Relaxed structures from a DFT study of interstitial H near the interface of amorphous Al2O3 on SnO(001)

They can include metastable forms and reference structures, such as a clean host or a free molecule. Learned potentials proposed many of the starting structures, and made any amorphous part.

A periodic cell (Al50HO123Sn48, charge +1), relaxed in r2SCAN+rVV10:
222
Lattice="10.7281 0 0 0 10.7281 0 0 0 28.4067" pbc="T T T"
Sn 1.746 2.036 1.728
Sn 7.081 1.971 1.688
Sn 4.524 4.626 1.687
Sn 9.947 4.731 1.658
Sn 7.149 7.375 1.662
Sn 9.694 10.122 1.677
Sn 1.82 7.443 1.86
Sn 4.286 10.006 1.897
O 8.541 3.365 2.705
O 0.298 0.743 2.838
O 3.224 6.034 2.814
O 5.912 5.959 2.824
O 8.595 6.054 2.792
O 5.705 8.637 2.834
O 0.345 8.801 2.817
O 5.652 0.594 2.857
O 8.324 0.703 2.945
O 3.179 3.343 2.903
O 5.856 3.274 2.931
O 0.485 3.425 2.94
O 0.56 6.115 2.909
O 8.398 8.739 2.877
O 2.962 0.667 2.979
O 3.029 8.694 3.145
Sn 9.763 2.068 3.998
Sn 1.856 4.701 4.044
Sn 7.248 4.663 3.954
Sn 9.804 7.412 3.993
Sn 7.053 10.032 4.031
Sn 4.436 1.998 4.068
Sn 4.522 7.276 4.059
Sn 1.596 10.113 4.096
Sn 1.769 1.935 6.528
Sn 7.128 1.917 6.52
Sn 4.56 4.579 6.525
Sn 9.924 4.627 6.511
Sn 1.817 7.3 6.523
Sn 7.181 7.286 6.518
Sn 4.381 9.944 6.529
Sn 9.741 9.987 6.523
O 0.354 0.604 7.638
O 5.715 0.551 7.631
O 3.191 3.247 7.647
O 8.557 3.272 7.603
O 3.229 5.931 7.631
O 8.593 5.958 7.646
O 0.387 8.648 7.615
O 5.757 8.6 7.632
O 3.029 0.565 7.695
O 8.392 0.594 7.721
O 5.873 3.235 7.741
O 0.502 3.286 7.72
O 5.917 5.917 7.685
O 0.555 5.968 7.701
O 8.442 8.634 7.727
O 3.081 8.609 7.758
Sn 4.455 1.891 8.82
Sn 9.813 1.933 8.803
Sn 1.88 4.606 8.811
Sn 7.249 4.592 8.806
Sn 4.503 7.255 8.814
Sn 9.865 7.295 8.811
Sn 1.7 9.965 8.815
Sn 7.064 9.957 8.819
Sn 9.961 4.46 11.247
Sn 1.8 1.793 11.269
Sn 7.132 1.835 11.342
Sn 4.648 4.499 11.296
Sn 1.925 7.205 11.289
Sn 7.146 7.228 11.302
Sn 9.736 9.938 11.282
Sn 4.388 9.868 11.374
O 3.262 3.126 12.338
O 0.391 8.537 12.346
O 0.336 0.508 12.378
O 8.601 3.177 12.399
O 3.299 5.828 12.401
O 0.624 5.856 12.438
O 8.654 5.862 12.35
O 3.015 0.475 12.531
O 5.707 0.494 12.481
O 8.376 0.479 12.518
O 0.56 3.165 12.471
O 5.984 5.852 12.493
O 5.78 8.55 12.476
O 5.915 3.177 12.591
O 3.084 8.51 12.618
O 8.464 8.521 12.574
Sn 9.906 7.178 13.348
Sn 1.976 4.446 13.517
Sn 9.857 1.853 13.627
Sn 7.3 4.516 13.636
Sn 1.68 9.896 13.649
Sn 4.451 1.838 13.665
Sn 4.527 7.158 13.693
Sn 7.069 9.896 13.662
O 10.495 4.564 15.598
Al 10.416 6.522 15.855
O 1.524 6.259 16.041
O 3.104 8.807 16.432
Al 1.399 4.524 16.486
O 0.117 8.192 16.662
O 8.951 6.059 16.899
Al 1.895 7.716 16.929
O 2.621 3.511 17.07
Al 9.547 4.384 17.073
O 8.906 0.062 17.319
O 0.587 1.627 17.313
O 8.653 2.975 17.584
Al 9.887 9.298 17.617
Al 3.881 9.796 17.591
O 5.83 4.064 17.662
Al 2.205 2.024 17.823
O 3.395 0.708 17.923
Al 9.724 1.535 17.883
O 0.299 4.701 18.028
O 8.325 8.551 17.967
O 5.669 9.42 17.999
Al 7.35 10.227 18.164
Al 6.977 2.991 18.354
Al 8.371 6.85 18.356
O 4.396 6.684 18.491
O 1.752 7.1 18.641
O 6.716 1.249 18.701
O 6.783 6.657 18.947
Al 5.752 5.162 19.013
Al 5.546 7.912 18.977
O 3.096 9.308 19.128
O 0.001 9.433 19.193
Al 0.511 5.902 19.33
O 9.636 1.237 19.614
O 9.469 6.181 19.566
O 2.201 1.95 19.697
Al 3.234 6.155 19.668
Al 3.016 0.284 19.817
O 7.092 4.08 19.8
Al 1.587 8.576 19.913
O 7.702 10.141 19.964
O 1.895 5.012 20.192
O 4.585 5.171 20.441
Al 9.586 10.126 20.426
Al 6.41 0.81 20.458
O 4.559 0.601 20.663
O 5.698 8.402 20.738
Al 2.107 3.313 20.822
O 0.543 7.275 20.765
O 2.988 7.343 21.026
Al 10.017 2.03 21.097
O 1.873 9.997 21.082
Al 9.445 6.667 21.326
O 8.952 8.474 21.308
O 6.243 2.305 21.448
Al 7.241 9.056 21.427
Al 7.266 3.862 21.549
O 0.602 3.053 21.653
O 3.58 3.193 21.816
O 8.867 3.156 21.821
O 10.049 0.404 21.858
O 7.89 5.812 21.907
Al 4.42 7.927 21.892
Al 4.612 1.798 21.987
Al 1.487 6.436 22.069
O 6.812 10.662 22.107
Al 4.35 4.878 22.217
O 10.59 5.589 22.354
O 5.074 6.561 22.735
Al 2.074 9.494 22.745
Al 10.114 3.911 22.947
O 2.669 5.328 22.899
O 6.032 4.349 23.034
O 3.848 9.226 22.953
Al 6.747 6.136 23.204
O 1.475 7.854 23.23
O 7.26 8.313 23.181
H 8.237 8.288 23.189
Al 7.359 0.577 23.629
Al 10.476 0.559 23.584
O 4.371 1.079 23.579
O 1.353 10.621 23.854
O 10.413 2.282 23.955
O 7.254 2.244 24.123
O 8.92 10.621 24.138
O 9.067 4.414 24.329
Al 4.62 9.99 24.375
Al 2.638 4.817 24.622
Al 5.834 3.315 24.713
O 3.985 3.662 24.659
O 6.383 10.368 24.84
O 7.111 6.626 24.865
Al 1.41 7.446 24.943
Al 3.704 1.816 25.128
O 1.03 4.292 25.125
Al 6.878 8.436 25.057
O 5.088 8.372 25.204
Al 8.376 2.965 25.412
O 2.846 6.423 25.416
O 10.623 6.725 25.456
Al 0.46 2.54 25.577
O 2.063 1.837 25.718
Al 10.048 5.027 25.693
O 3.577 10.614 25.665
O 1.4 8.902 25.831
Al 1.664 10.716 25.849
O 5.268 2.018 25.922
O 6.966 4.007 25.9
Al 9.072 10.578 25.941
O 10.665 0.573 25.959
O 8.426 8.841 26.077
Al 4.271 7.195 26.298
O 8.005 1.178 26.41
O 9.832 3.328 26.442
Al 7.037 5.682 26.378
Al 6.303 0.732 26.458
Al 9.567 7.526 26.713
O 8.741 5.952 26.863
O 5.516 6.226 26.975
O 3.405 8.235 27.431
Al 3.862 9.988 27.464
Al 1.579 8.665 27.636
O 5.539 10.423 27.565
O 2.096 10.395 27.707
O 10.654 8.132 27.903

A periodic cell (Al50HO123Sn48, net moment 1 μB), relaxed in r2SCAN+rVV10:
222
Lattice="10.7281 0 0 0 10.7281 0 0 0 28.4067" pbc="T T T"
Sn 1.765 2.006 1.723
Sn 7.099 1.952 1.684
Sn 4.541 4.601 1.682
Sn 9.961 4.718 1.655
Sn 7.162 7.363 1.659
Sn 9.716 10.103 1.668
Sn 1.84 7.415 1.85
Sn 4.312 9.971 1.88
O 8.559 3.358 2.714
O 0.318 0.723 2.845
O 5.925 5.936 2.819
O 3.241 5.997 2.824
O 8.609 6.045 2.796
O 0.365 8.782 2.814
O 5.673 0.572 2.858
O 3.194 3.312 2.908
O 5.872 3.253 2.94
O 0.502 3.405 2.937
O 0.575 6.096 2.919
O 5.73 8.612 2.86
O 8.419 8.731 2.882
O 2.981 0.638 2.981
O 8.343 0.696 2.955
O 3.044 8.656 3.159
Sn 9.782 2.052 3.995
Sn 7.261 4.649 3.951
Sn 1.873 4.675 4.04
Sn 9.823 7.399 3.99
Sn 7.073 10.019 4.032
Sn 4.453 1.967 4.064
Sn 4.534 7.25 4.062
Sn 1.618 10.085 4.091
Sn 1.781 1.922 6.529
Sn 7.14 1.906 6.522
Sn 4.569 4.563 6.527
Sn 9.933 4.619 6.513
Sn 1.827 7.287 6.526
Sn 7.191 7.276 6.52
Sn 4.393 9.929 6.531
Sn 9.754 9.979 6.525
O 5.727 0.538 7.634
O 0.365 0.595 7.645
O 8.567 3.266 7.609
O 3.239 5.915 7.635
O 0.398 8.639 7.621
O 5.768 8.586 7.641
O 3.042 0.55 7.699
O 8.404 0.587 7.728
O 3.201 3.232 7.656
O 5.883 3.221 7.749
O 0.513 3.277 7.722
O 5.926 5.903 7.687
O 0.563 5.959 7.708
O 8.602 5.951 7.652
O 8.452 8.628 7.732
O 3.09 8.594 7.766
Sn 4.466 1.877 8.826
Sn 9.825 1.927 8.808
Sn 1.888 4.595 8.816
Sn 7.258 4.583 8.811
Sn 4.512 7.24 8.819
Sn 9.874 7.288 8.816
Sn 7.075 9.948 8.824
Sn 1.711 9.955 8.821
Sn 1.806 1.795 11.28
Sn 4.651 4.496 11.305
Sn 9.965 4.464 11.254
Sn 1.928 7.211 11.301
Sn 7.149 7.223 11.312
Sn 9.742 9.938 11.293
Sn 7.137 1.83 11.352
Sn 4.388 9.864 11.389
O 3.269 3.125 12.347
O 0.338 0.515 12.382
O 8.606 3.177 12.401
O 3.305 5.833 12.398
O 0.625 5.864 12.439
O 8.659 5.862 12.357
O 0.392 8.542 12.359
O 3.018 0.474 12.54
O 5.71 0.489 12.487
O 8.379 0.477 12.527
O 0.565 3.17 12.474
O 5.989 5.844 12.498
O 5.78 8.541 12.485
O 5.922 3.17 12.598
O 3.084 8.51 12.639
O 8.464 8.519 12.577
Sn 9.908 7.178 13.364
Sn 1.977 4.455 13.533
Sn 9.865 1.86 13.638
Sn 7.306 4.513 13.646
Sn 4.455 1.839 13.677
Sn 4.526 7.153 13.709
Sn 1.682 9.9 13.671
Sn 7.072 9.892 13.673
O 10.486 4.58 15.616
Al 10.409 6.54 15.884
O 1.516 6.269 16.057
O 3.09 8.812 16.398
Al 1.372 4.544 16.534
O 0.11 8.213 16.653
O 8.945 6.078 16.916
Al 1.889 7.73 16.948
O 2.601 3.506 17.041
Al 9.527 4.401 17.093
O 8.886 0.063 17.286
O 0.563 1.639 17.29
O 8.63 2.983 17.554
O 5.809 4.059 17.648
Al 9.87 9.309 17.62
Al 3.866 9.803 17.565
Al 2.189 2.019 17.803
O 3.391 0.72 17.876
Al 9.695 1.539 17.857
O 8.311 8.557 17.955
O 5.647 9.419 17.956
O 0.279 4.717 18.052
Al 7.327 10.232 18.156
Al 6.959 2.992 18.351
Al 8.359 6.866 18.385
O 4.357 6.703 18.471
O 1.717 7.116 18.647
O 6.695 1.251 18.67
O 6.753 6.652 18.904
Al 5.737 5.155 19.003
Al 5.526 7.918 18.957
O 3.046 9.329 19.084
O 10.706 9.452 19.193
Al 0.487 5.925 19.368
O 9.578 1.259 19.58
O 9.452 6.204 19.594
O 2.195 1.952 19.666
Al 3.229 6.17 19.679
Al 3.009 0.288 19.808
O 7.087 4.091 19.783
Al 1.57 8.591 19.921
O 7.662 10.144 19.945
O 1.886 5.025 20.186
Al 6.42 0.8 20.444
O 4.566 5.158 20.417
Al 9.521 10.105 20.422
O 4.558 0.595 20.638
O 5.666 8.413 20.687
Al 2.091 3.315 20.798
O 0.535 7.299 20.784
O 2.987 7.365 21.023
Al 9.976 2.043 21.056
O 1.885 10.01 21.079
O 8.913 8.495 21.256
O 6.238 2.314 21.404
Al 9.411 6.708 21.379
Al 7.206 9.024 21.514
O 0.572 3.056 21.594
Al 7.244 3.902 21.556
O 10.045 0.417 21.812
O 3.558 3.176 21.791
O 8.843 3.162 21.819
O 7.854 5.812 21.884
Al 4.449 7.932 21.899
Al 4.62 1.802 21.958
Al 1.486 6.437 22.07
O 6.849 10.698 22.091
Al 4.337 4.851 22.212
O 10.589 5.577 22.332
O 4.979 6.502 22.72
Al 2.089 9.492 22.737
Al 10.105 3.907 22.924
O 2.627 5.293 22.892
O 6.008 4.33 23.001
O 3.85 9.225 22.954
Al 6.721 6.351 23.134
O 6.892 8.25 23.081
O 1.496 7.853 23.229
H 9.476 7.58 23.435
Al 10.493 0.582 23.522
O 4.384 1.083 23.548
Al 7.384 0.613 23.607
O 1.351 10.621 23.838
O 10.481 2.298 23.927
O 7.288 2.271 24.115
O 8.947 10.679 24.118
O 9.114 4.409 24.339
Al 4.663 9.98 24.348
O 3.993 3.673 24.641
Al 2.651 4.824 24.623
Al 5.86 3.355 24.666
O 7.138 6.63 24.84
O 6.412 10.399 24.816
Al 1.452 7.449 24.938
Al 6.929 8.443 24.892
Al 3.73 1.833 25.089
O 1.068 4.295 25.192
O 5.131 8.405 25.247
Al 8.384 2.985 25.419
O 2.89 6.435 25.406
O 10.682 6.718 25.479
Al 0.481 2.538 25.574
O 3.596 10.611 25.627
O 2.091 1.835 25.695
Al 10.086 5.025 25.702
Al 1.678 0.003 25.812
O 1.42 8.915 25.815
O 5.292 2.035 25.88
O 6.978 4.025 25.893
Al 9.093 10.598 25.909
O 10.688 0.591 25.983
O 8.47 8.859 26.025
Al 7.061 5.708 26.344
Al 4.319 7.205 26.293
Al 6.316 0.741 26.42
O 8.019 1.185 26.413
O 9.847 3.321 26.449
Al 9.591 7.551 26.68
O 8.767 5.974 26.857
O 5.544 6.221 26.991
O 3.42 8.237 27.427
Al 3.883 9.992 27.387
Al 1.598 8.685 27.606
O 5.526 10.499 27.582
O 2.131 10.405 27.693
O 10.676 8.15 27.898

A periodic cell (Al50HO123Sn48, net moment 1 μB), relaxed in r2SCAN+rVV10:
222
Lattice="10.7281 0 0 0 10.7281 0 0 0 28.4067" pbc="T T T"
Sn 7.032 2.02 1.719
Sn 4.465 4.682 1.718
Sn 9.882 4.776 1.698
Sn 7.101 7.416 1.695
Sn 9.649 10.171 1.712
Sn 1.69 2.095 1.76
Sn 1.766 7.5 1.887
Sn 4.246 10.063 1.921
O 8.48 3.406 2.743
O 3.164 6.097 2.835
O 8.537 6.095 2.831
O 5.66 8.688 2.849
O 0.302 8.85 2.846
O 5.608 0.645 2.882
O 0.252 0.794 2.866
O 5.795 3.323 2.948
O 3.116 3.4 2.928
O 5.853 6.008 2.852
O 0.502 6.165 2.92
O 8.354 8.78 2.9
O 2.918 0.721 2.984
O 8.28 0.741 2.961
O 0.425 3.475 2.967
O 2.986 8.756 3.147
Sn 9.709 2.113 4.041
Sn 7.182 4.71 4
Sn 9.752 7.46 4.034
Sn 4.38 2.052 4.102
Sn 1.794 4.757 4.08
Sn 4.466 7.335 4.091
Sn 7.007 10.079 4.066
Sn 1.554 10.17 4.128
Sn 7.12 1.925 6.519
Sn 1.76 1.952 6.526
Sn 4.548 4.592 6.528
Sn 9.913 4.636 6.515
Sn 1.808 7.312 6.525
Sn 7.172 7.289 6.52
Sn 4.376 9.956 6.526
Sn 9.735 9.996 6.52
O 0.346 0.617 7.638
O 5.708 0.56 7.637
O 8.544 3.278 7.607
O 3.216 5.946 7.636
O 5.75 8.608 7.632
O 0.38 8.663 7.62
O 3.021 0.58 7.691
O 8.386 0.599 7.719
O 5.861 3.244 7.738
O 0.49 3.298 7.724
O 3.179 3.262 7.651
O 5.904 5.924 7.691
O 0.541 5.98 7.703
O 8.58 5.964 7.653
O 8.434 8.641 7.72
O 3.074 8.624 7.758
Sn 4.442 1.903 8.829
Sn 9.801 1.941 8.812
Sn 1.865 4.619 8.825
Sn 7.235 4.598 8.818
Sn 4.493 7.269 8.822
Sn 9.852 7.307 8.82
Sn 1.692 9.982 8.82
Sn 7.056 9.965 8.824
Sn 1.856 1.76 11.22
Sn 10.008 4.414 11.205
Sn 4.685 4.45 11.249
Sn 1.969 7.15 11.236
Sn 7.194 7.171 11.243
Sn 9.802 9.896 11.217
Sn 7.19 1.788 11.28
Sn 4.451 9.824 11.302
O 0.398 0.468 12.345
O 3.304 3.089 12.334
O 8.694 5.813 12.33
O 0.44 8.5 12.316
O 5.771 0.445 12.438
O 0.607 3.127 12.449
O 8.648 3.131 12.371
O 0.665 5.819 12.429
O 3.334 5.779 12.378
O 5.833 8.503 12.428
O 3.08 0.434 12.48
O 8.44 0.436 12.473
O 5.962 3.126 12.542
O 6.021 5.807 12.461
O 8.512 8.475 12.524
O 3.138 8.466 12.556
Sn 9.947 7.143 13.305
Sn 2.018 4.406 13.49
Sn 4.512 1.78 13.616
Sn 9.903 1.799 13.58
Sn 7.34 4.465 13.589
Sn 4.577 7.121 13.635
Sn 7.127 9.847 13.606
Sn 1.742 9.853 13.587
O 10.514 4.547 15.586
Al 10.43 6.511 15.82
O 1.536 6.252 16.043
Al 1.42 4.514 16.452
O 3.125 8.801 16.457
O 0.13 8.178 16.66
O 8.957 6.039 16.878
Al 1.907 7.71 16.922
Al 9.556 4.371 17.045
O 2.625 3.518 17.102
O 0.614 1.597 17.312
O 8.924 0.044 17.375
O 8.658 2.964 17.577
Al 9.894 9.268 17.612
Al 3.897 9.796 17.605
O 5.824 3.995 17.712
Al 9.743 1.542 17.848
Al 2.225 2.02 17.83
O 3.425 0.713 17.945
O 8.327 8.514 17.924
O 0.289 4.697 18.025
O 5.689 9.413 18.023
Al 7.381 10.169 18.216
Al 8.359 6.818 18.324
Al 7.006 2.961 18.403
O 4.39 6.667 18.492
O 1.748 7.109 18.643
O 6.784 1.2 18.79
O 6.779 6.627 18.938
Al 5.753 5.124 19.037
Al 5.544 7.89 18.973
O 3.099 9.312 19.139
O 10.72 9.43 19.206
Al 0.514 5.906 19.314
O 9.663 1.316 19.605
O 9.455 6.203 19.573
O 2.193 1.941 19.705
Al 3.24 6.147 19.681
Al 3.016 0.28 19.83
O 7.114 4.065 19.834
Al 1.607 8.554 19.932
O 7.838 10 20.005
O 1.893 5.012 20.18
Al 9.647 10.324 20.329
O 4.577 5.146 20.445
Al 6.385 0.826 20.512
O 4.551 0.599 20.691
O 5.691 8.414 20.706
Al 2.102 3.32 20.813
O 0.535 7.248 20.773
O 2.987 7.357 21.027
Al 10.009 2.096 21.114
O 1.861 9.991 21.085
Al 9.442 6.53 21.358
O 6.21 2.324 21.471
Al 7.199 9.036 21.534
O 0.6 3.089 21.649
Al 7.238 3.888 21.609
O 9.032 8.426 21.593
O 10.071 0.448 21.844
O 3.552 3.192 21.823
O 8.856 3.183 21.856
O 7.86 5.803 21.901
Al 4.443 7.939 21.907
Al 4.585 1.81 22.012
Al 1.491 6.435 22.082
O 6.876 10.708 22.082
Al 4.337 4.861 22.239
O 10.593 5.568 22.385
H 9.273 8.622 22.516
O 4.988 6.518 22.721
Al 2.082 9.493 22.75
O 2.634 5.309 22.909
Al 10.12 3.904 22.998
O 6.013 4.356 23.038
O 3.843 9.228 22.961
O 6.929 8.252 23.098
Al 6.717 6.333 23.161
O 1.453 7.86 23.23
Al 7.366 0.611 23.634
Al 10.501 0.586 23.596
O 4.357 1.077 23.584
O 1.367 10.63 23.841
O 10.462 2.303 23.951
O 7.274 2.274 24.121
O 8.933 10.629 24.095
O 9.082 4.409 24.364
Al 4.626 9.972 24.395
Al 2.639 4.827 24.643
Al 5.843 3.354 24.705
O 3.98 3.669 24.662
O 6.387 10.39 24.814
O 7.126 6.625 24.856
Al 6.892 8.434 24.921
Al 1.418 7.452 24.955
Al 3.715 1.819 25.138
O 1.037 4.301 25.167
O 5.098 8.388 25.237
O 2.855 6.438 25.417
Al 8.367 2.974 25.451
O 10.63 6.728 25.452
Al 0.471 2.551 25.598
O 2.071 1.842 25.727
Al 10.048 5.035 25.728
O 3.585 10.626 25.675
O 1.417 8.912 25.827
O 10.666 0.573 25.913
O 5.287 2.031 25.904
O 6.966 4.016 25.92
Al 9.074 10.567 25.913
Al 1.678 10.722 25.859
O 8.431 8.847 26.014
Al 4.282 7.214 26.318
O 8.014 1.175 26.385
Al 7.035 5.703 26.368
Al 6.306 0.733 26.45
O 9.836 3.32 26.464
Al 9.553 7.546 26.686
O 8.745 5.964 26.86
O 5.505 6.209 26.972
O 3.401 8.247 27.451
Al 3.863 10.001 27.497
O 5.538 10.447 27.57
Al 1.57 8.679 27.651
O 2.087 10.41 27.704
O 10.63 8.174 27.869

A periodic cell (Al50HO123Sn48, charge -1), relaxed in r2SCAN+rVV10:
222
Lattice="10.7281 0 0 0 10.7281 0 0 0 28.4067" pbc="T T T"
Sn 1.796 2.015 1.722
Sn 7.127 1.974 1.678
Sn 4.563 4.617 1.683
Sn 9.989 4.752 1.655
Sn 7.176 7.392 1.66
Sn 9.743 10.122 1.665
Sn 1.855 7.428 1.857
Sn 4.335 9.977 1.87
O 8.589 3.394 2.712
O 5.7 0.59 2.848
O 3.26 6.003 2.833
O 5.943 5.954 2.821
O 8.627 6.08 2.797
O 0.38 8.804 2.824
O 0.345 0.745 2.851
O 3.224 3.32 2.917
O 5.903 3.271 2.945
O 0.534 3.427 2.931
O 0.59 6.117 2.947
O 5.749 8.629 2.885
O 8.435 8.764 2.889
O 3.007 0.648 2.99
O 8.368 0.732 2.962
O 3.054 8.659 3.178
Sn 7.285 4.674 3.949
Sn 9.809 2.081 3.992
Sn 1.897 4.688 4.047
Sn 9.836 7.428 3.997
Sn 7.094 10.05 4.035
Sn 4.482 1.978 4.063
Sn 4.548 7.265 4.071
Sn 1.642 10.102 4.097
Sn 7.164 1.947 6.537
Sn 1.806 1.954 6.545
Sn 4.591 4.592 6.543
Sn 9.955 4.664 6.529
Sn 1.844 7.319 6.543
Sn 7.207 7.317 6.536
Sn 4.412 9.958 6.547
Sn 9.773 10.024 6.541
O 5.748 0.572 7.64
O 8.593 3.314 7.625
O 3.258 5.942 7.648
O 0.413 8.68 7.632
O 0.386 0.637 7.664
O 3.065 0.576 7.716
O 8.426 0.636 7.75
O 0.539 3.318 7.732
O 3.226 3.258 7.676
O 5.944 5.937 7.7
O 0.581 5.999 7.734
O 8.622 6 7.667
O 5.783 8.621 7.664
O 8.466 8.676 7.745
O 5.91 3.255 7.77
O 3.105 8.621 7.784
Sn 4.49 1.907 8.846
Sn 9.849 1.974 8.828
Sn 1.91 4.629 8.836
Sn 7.279 4.626 8.831
Sn 4.529 7.271 8.839
Sn 9.89 7.334 8.836
Sn 1.73 9.989 8.841
Sn 7.093 9.991 8.844
Sn 1.828 1.839 11.313
Sn 4.674 4.537 11.336
Sn 9.986 4.534 11.29
Sn 1.944 7.263 11.336
Sn 7.168 7.28 11.344
Sn 9.758 10.005 11.323
Sn 7.157 1.891 11.387
Sn 4.4 9.905 11.43
O 0.354 0.579 12.408
O 3.294 3.161 12.372
O 8.627 3.249 12.428
O 3.326 5.874 12.415
O 8.682 5.94 12.384
O 0.407 8.604 12.369
O 5.725 0.538 12.505
O 0.591 3.232 12.487
O 0.644 5.928 12.475
O 6.01 5.888 12.51
O 5.793 8.587 12.522
O 3.034 0.509 12.576
O 8.395 0.546 12.557
O 5.944 3.218 12.638
O 8.479 8.593 12.594
O 3.096 8.546 12.684
Sn 9.926 7.255 13.404
Sn 1.995 4.508 13.563
Sn 4.475 1.885 13.714
Sn 9.889 1.928 13.675
Sn 7.325 4.576 13.685
Sn 4.54 7.194 13.749
Sn 1.694 9.945 13.72
Sn 7.091 9.951 13.707
O 10.479 4.666 15.537
Al 10.412 6.633 15.934
O 1.515 6.317 16.047
O 3.094 8.815 16.354
Al 1.343 4.582 16.511
O 0.129 8.262 16.76
O 8.919 6.134 16.884
O 2.538 3.501 17.019
Al 9.469 4.442 16.978
Al 1.906 7.752 16.976
O 0.543 1.582 17.191
O 8.529 3.012 17.214
O 8.912 0.068 17.388
Al 3.893 9.8 17.521
O 5.814 4.05 17.63
Al 9.654 1.639 17.744
O 3.341 0.694 17.85
Al 2.132 1.999 17.776
Al 9.901 9.348 17.806
O 5.637 9.37 17.879
O 0.22 4.747 17.976
O 8.346 8.559 18.01
Al 7.323 10.22 18.196
Al 7.005 2.982 18.302
Al 8.341 6.871 18.39
O 4.351 6.639 18.47
O 6.671 1.256 18.617
O 1.738 7.054 18.643
O 6.735 6.653 18.903
Al 5.741 5.133 18.992
Al 5.483 7.91 18.957
O 3.107 9.275 19.042
Al 0.465 5.889 19.349
O 0.07 9.395 19.34
O 9.41 1.972 19.383
O 2.132 1.913 19.64
O 9.427 6.147 19.585
Al 3.228 6.076 19.671
Al 2.989 0.257 19.773
O 7.098 4.08 19.755
Al 1.728 8.475 19.928
O 7.374 10.053 19.937
O 1.845 4.961 20.163
Al 6.38 0.775 20.397
O 4.555 5.091 20.423
O 4.519 0.58 20.608
O 5.571 8.332 20.701
Al 2.025 3.252 20.805
O 0.526 7.266 20.784
Al 9.863 2.136 20.963
O 2.957 7.311 20.983
Al 10.133 9.539 21.027
O 1.936 9.966 21.045
O 8.811 8.328 21.287
O 6.192 2.298 21.368
Al 9.292 6.56 21.364
Al 7.13 9.038 21.447
Al 7.186 3.864 21.537
O 0.511 3.047 21.625
O 9.996 0.507 21.654
O 3.502 3.116 21.785
Al 4.593 1.758 21.941
O 8.771 3.161 21.905
O 7.754 5.745 21.884
Al 4.375 7.9 21.927
Al 1.417 6.368 22.094
O 6.779 10.694 22.113
Al 4.285 4.786 22.215
O 10.501 5.556 22.349
H 0.091 9.195 22.464
O 4.89 6.454 22.745
Al 1.922 9.428 22.742
O 2.563 5.208 22.891
Al 10.064 3.86 22.958
O 5.941 4.278 23.007
O 6.819 8.23 23.047
O 3.748 9.198 22.956
Al 6.638 6.342 23.12
O 1.579 7.715 23.28
Al 10.493 0.583 23.383
O 4.374 1.062 23.548
Al 7.372 0.602 23.59
O 1.36 10.679 23.851
O 10.449 2.261 23.957
O 7.26 2.247 24.136
O 8.966 10.689 24.065
Al 4.623 9.967 24.296
O 9.094 4.389 24.38
Al 2.619 4.772 24.633
Al 5.832 3.322 24.665
O 3.963 3.633 24.657
O 7.108 6.616 24.818
O 6.399 10.368 24.803
Al 6.896 8.433 24.853
Al 1.467 7.389 24.977
Al 3.708 1.802 25.09
O 1.04 4.257 25.224
O 5.099 8.389 25.24
Al 8.359 2.966 25.429
O 2.889 6.365 25.449
O 10.68 6.684 25.503
Al 0.446 2.483 25.604
O 3.58 10.589 25.611
O 2.078 1.821 25.727
Al 10.079 4.992 25.73
O 1.409 8.893 25.8
Al 1.655 10.722 25.784
O 5.27 2.001 25.89
O 6.944 4.008 25.9
Al 9.099 10.586 25.858
O 8.473 8.845 25.982
O 10.68 0.569 26.063
Al 7.05 5.697 26.324
Al 4.315 7.177 26.291
Al 6.302 0.697 26.394
O 8.005 1.145 26.401
O 9.818 3.293 26.483
Al 9.58 7.542 26.664
O 8.743 5.971 26.866
O 5.555 6.227 27.014
Al 3.874 9.961 27.336
O 3.403 8.21 27.424
Al 1.582 8.683 27.59
O 5.51 10.473 27.581
O 2.139 10.384 27.698
O 10.664 8.139 27.9
